{"compound": "ordered Mg₀.₅Zn₀.₅O", "space_group": "#26", "method": "GGA-PBEsol", "remark": "without LO-TO splitting", "highest optical phonon frequency at Γ [cm-1]": 545}